Calculated properties

Compound & Symmetry & Theory & Remark & Energy of mixing from Hf2Zr2Se7Te and Hf2Pt2Se7Te in the Pm structure [meV/atom] \\
\hline
PtZrHf₂Se₇Te & Pm & LDA & doubtful: it includes the strain energy of another functional's geometry & 23.91 \\